Task: estimate the mBEEF result for Ga-site Cd in GaCr$_3$N [#166] (1/7 substitution).
Answer: electronic DOS in a window of about ±0.4 eV centered on the Fermi energy 0.885 states/eV per atom